Computed values

When As1 C1 Nb1 Zr1 (P-3m1) (-1.2% biaxial strain parallel to (10-10)) is calculated with PET-OMAD-S (machine-learned potential), the strain energy Es is 4.665 meV per atom and the mean in-plane stress σ∥ (positive = tensile) is -4.147 GPa.
We ran DFT-LDA on Al1 Cu1 O1 Se1 (P4/nmm) and found that its calculated band gap is 0.00 eV.
We ran SCAN+rVV10 on C4 Hf1 Ti2 (Immm) and found that its mean density of states in a window of roughly ±0.2 eV centred on EF is 0.280 states/eV per atom.
We ran DFT (PBEsol) on Co1 Cr1 (Pm-3m) (same cell size and shape as CrAl) and found that its average nearest-neighbor distance ⟨dNN⟩ is 2.612 Å and its mean bond length between the Co site and its 8 nearest neighbours is 2.612 Å.
When Ag2 Co2 In3 Sb3 (P3m1) (at 4 gigapascals) is calculated with vdW-DF2, the cell volume per atom is 23.7 Å^3/atom.
When Al6 Co5 Ru1 (Cmmm) (same cell size and shape as Rh5RuAl6) is calculated with PET-OMat-S (machine-learned potential), the Voigt–Reuss–Hill shear modulus is 75.98 GPa, the VRH Young's modulus is 184.8 GPa, the Poisson's ratio (Voigt–Reuss–Hill average) is 0.216, the polycrystalline longitudinal sound velocity is 6.054 km s⁻¹, the speed of sound (shear waves, polycrystal) is 3.642 km s⁻¹ and the Debye temperature from elastic constants is 504.0 K.
We ran DFT (PBEsol) on Cu7 Mn1 (I4/mmm) and found that its mass density is 8.887 g/cm³, its average nearest-neighbor distance ⟨dNN⟩ is 2.542 Å, its length of lattice vector a is 5.108 Å, its cell length c is 7.157 Å and its mean bond length between the Cu site and its 12 nearest neighbours is 2.546 Å.
When As5 Ga1 (Cc) (at 4 gigapascals) is calculated with rev-vdW-DF2, the mean density of states in a window of roughly ±0.4 eV centred on EF is 0.333 states/eV per atom.
When Ge1 Pt1 S1 (Pca2_1) is calculated with DFT (PBEsol), the bulk modulus B is 155 GPa.
We ran DFT (PBEsol) on Ce1 Co1 Si1 (P4/nmm) (-0.75% strain applied along the [001] axis) and found that its spin polarization near EF is 75.44 %, its largest single-site spin moment (m_max) is 0.592 Bohr magnetons, its strain energy Es is 0.321 meV per atom and its stress along the uniaxial loading direction (positive for tension) is -0.575 GPa.
We ran HISS on As2 B1 Ga3 N2 (Pm) and found that its calculated band gap is 0.00 eV.
We ran r2SCAN meta-GGA on Ag1 Au2 Co1 In2 (R3m) and found that its mass density is 10.37 g/cm³, its average nearest-neighbor distance ⟨dNN⟩ is 2.709 Å, its length of lattice vector a is 4.482 Å, its cell length c is 21.84 Å and its mean bond length between the Co site and its 7 nearest neighbours is 2.864 Å.
When CdHfN2 (P3m1) is calculated with r²SCAN+D3(BJ)-ATM, the orientationally averaged effective hole mass (harmonic average) is 0.393 m_e.
We ran HSE06 hybrid DFT on wurtzite MgTe ([1-100]–[11-20] shear strain: +5.4%) and found that its electron effective mass m* is 0.18 m_e.
We ran DFT (PBEsol) on N1 O1 Ti10 (P-1) (+2% strain applied along the [001] axis) and found that its cell volume per atom is 14.7 Å^3/atom.
We ran EAM (force field) on Au1 Fe4 Mo1 (F-43m) (+1% biaxial strain parallel to (001)) and found that its strain energy Es is 2.342 meV per atom and its mean in-plane stress σ∥ (positive = tensile) is 2.820 GPa.